Calculated properties

crystal  symmetry  method  remark  result
Ag6AuBi  P4/mmm  DFT-r2SCAN  -  formation energy per atom 0.03 eV atom⁻¹
Tl3Nd2SmSe6  C2/m  DFT-HSE06  4f levels left out  theoretical min. direct gap 2.37 eV; theoretical energy gap including spin-orbit interaction 1.61 eV; theoretical min. direct gap (incl. SOC) 2.19 eV
Cs4Sb2Se5  Cm  r2SCAN+rVV10  -  formation energy per atom -1.02 eV atom⁻¹
Ag2NiFeF7  Imma  DFT-HSE06  -  theoretical min. direct gap 2.60 eV
TaZn3Ga3  R-3m  DFT-r2SCAN  -  lightness in the CIE L*a*b* color space 73; CIE a* -2; CIELAB yellow-blue coordinate b* -5; CIELAB chroma 6
Ba3LaAg4  Pm  DFT-r2SCAN  -  atomic volume 33.9 A^3/atom
YMnGa4  Cmcm  DFT-r2SCAN  -  atomic volume 17.9 A^3/atom
TlHBr2  I4/mcm  r2SCAN+rVV10 shifted to the HSE06 gap  -  static index of refraction (electronic only) 2.11; electronic dielectric constant 4.45; real refractive index (589 nm) 2.20; birefringence in the long-wavelength limit 0.145; Δn at 589 nm 0.156; Abbe's number 18
Rb2RuCl6  Fm-3m  r2SCAN+rVV10  -  atomic volume 26.2 A^3/atom
Hf2Fe2In  Cmmm  DFT-r2SCAN  -  shortest Fe–Fe distance 2.32 Å; first-neighbor distance r(Hf–Fe) 2.68 Å; first-neighbor distance r(Fe–In) 2.78 Å
Cu2AuGa  I-4m2  DFT-r2SCAN  -  real part of the dielectric constant at a wavelength of 633 nm -14; imaginary part of the relative permittivity at 633 nm 9.8
Li4CrO4  Cmcm  r2SCAN+U  -  energy separation between the spin-up and spin-down valence band maxima 2.14 eV; fully spin-polarised energy range at the bottom of the conduction band 1.00 eV
Ca4Bi2O  P21/m  r2SCAN shifted to the HSE06 gap + SOC  -  static index of refraction (electronic only) 3.77; electronic dielectric constant 14.2; real refractive index (589 nm) 3.66; birefringence in the long-wavelength limit 0.547; Δn at 589 nm 0.282; direct optical absorption onset E_onset at 1 μm⁻¹ 0.19 eV
Mg8PdAu2  Immm  DFT-r2SCAN  -  λ at the reflectance dip 590 nm; R at the reflectance dip 58 %
Pd8ZnBi2  C2/m  DFT-r2SCAN  -  n(Pd 4d) per atom summed over filled states 9.4; centroid of the occupied Pd 4d PDOS (EF = 0) -2.57 eV; n(Zn 3d) per atom summed over filled states 10; centroid of the occupied Zn 3d PDOS (EF = 0) -6.93 eV; n(Bi 6s) per atom summed over filled states 1.7; centroid of the occupied Bi 6s PDOS (EF = 0) -11.19 eV
SrAg4In  F-43m  DFT-r2SCAN  -  optical reflectivity R at 450 nm 69 %; optical reflectivity R at 550 nm 74 %; optical reflectivity R at 633 nm 70 %; optical reflectivity R at 650 nm 69 %
CsRbMgPb  Ama2  DFT-r2SCAN  -  energy above hull (E_hull) 4 meV/atom; cohesion energy 1.72 eV atom⁻¹; crystal density 3.99 g/cc; SOC-corrected formation energy -0.252 eV atom⁻¹
CaAl2Te4  I422  r2SCAN+rVV10 shifted to the HSE06 gap  -  static index of refraction (electronic only) 2.71; electronic dielectric constant 7.36; real refractive index (589 nm) 2.97; birefringence in the long-wavelength limit 0.212; Δn at 589 nm 0.279; direct optical absorption onset E_onset at 1 μm⁻¹ 2.95 eV
VO2  Pnma  r2SCAN+U  -  effective valence band density of states (300 K) 2e+20 per cm³; separation of the two highest valence bands in the VBM spin channel 0.00 eV; absolute energy difference between the majority- and minority-spin VBMs 1.48 eV
BaRh2Ga  R-3m  DFT-r2SCAN  -  mean net atomic charge of Ba from Bader analysis 1.25 e; mean net atomic charge of Rh from Bader analysis -0.71 e; mean net atomic charge of Ga from Bader analysis 0.17 e
La4Ga2C  I4/mmm  DFT-r2SCAN  -  volume-normalised absorption cross-section of a small spherical particle in water over 400–700 nm 17 μm²/μm³; volume-normalised absorption cross-section of a small spherical particle in water over 700–1350 nm 3.8 μm²/μm³
SrRhF6  Fm-3m  DFT-r2SCAN  -  net spin moment 0.00 Bohr magnetons per atom
K3PaSi2O8  P-3m1  DFT-r2SCAN  -  avg. Bader vol. (K) 20.7 Å3; avg. Bader vol. (Pa) 15.7 Å3; avg. Bader vol. (Si) 2.8 Å3; avg. Bader vol. (O) 17.9 Å3
Zn5GaAl6  C2/m  DFT-r2SCAN  -  optical reflectivity R at 450 nm 87 %; optical reflectivity R at 550 nm 82 %; optical reflectivity R at 633 nm 78 %; optical reflectivity R at 650 nm 78 %
InHfRuO6  P42nm  DFT-r2SCAN  -  Vzz at the In nucleus 4.86 ×10²¹ V/m²; ηQ(In) 0.09; absolute value of the nuclear quadrupole coupling constant of indium 90.8 MHz; In NQR frequency ν_NQR (highest line) 15.1 MHz; Vzz at the Hf nucleus 11.2 ×10²¹ V/m²; ηQ(Hf) 0.35
CaCu2Sn2  C2/m  DFT-r2SCAN  -  avg. Bader vol. (Ca) 15.1 Å3; avg. Bader vol. (Cu) 17.2 Å3; avg. Bader vol. (Sn) 28.0 Å3
Rb2ZnU3S8  R3m  r2SCAN+rVV10  -  mean net atomic charge of Rb from Bader analysis 0.84 e; mean net atomic charge of Zn from Bader analysis 0.98 e; mean net atomic charge of U from Bader analysis 2.11 e; mean net atomic charge of S from Bader analysis -1.13 e
La2YAs3  I4/mmm  r2SCAN+rVV10  metallic, and in good metals electrons carry most of the heat  K/G 1.56; longitudinal elastic wave velocity (vl) 4.85 km/s; vt 2.85 km/s; average sound speed v_avg 3.16 km/s; T_Debye 311 K; minimal lattice thermal conductivity (k_min) 0.64 W/m-K
C10H20MgO12  P-1  r2SCAN+rVV10  -  band gap pressure coefficient -31.9 meV/GPa; theoretical hydrostatic deformation potential of the gap (dE_g/dlnV) 0.68 eV; theoretical volume deformation potential of the minimum direct band gap 0.68 eV; inverse volume compressibility 21.2 GPa
C10H11N3O3  Cc  r2SCAN+rVV10  -  formation energy per atom -0.18 eV atom⁻¹
Rb3CuCl5  Ibam  r2SCAN+rVV10  -  mh* along b 2.7 mₑ; c-axis hole effective mass 3.5 mₑ; a-axis hole effective mass 34 mₑ
Ca3Pt8Cu  R3m  DFT-r2SCAN  -  Vzz at the Cu nucleus -1.09 ×10²¹ V/m²; ηQ(Cu) 0.00; absolute value of the nuclear quadrupole coupling constant of copper 5.82 MHz; Cu NQR frequency ν_NQR (highest line) 2.91 MHz